Calculated properties

PtSSe (space group R3m, no. 160), R3m order with 50% unlike pairs by r2SCAN+D3(BJ) → energy relative to the R3̄m ordering with 25% unlike pairs -1.274 meV atom⁻¹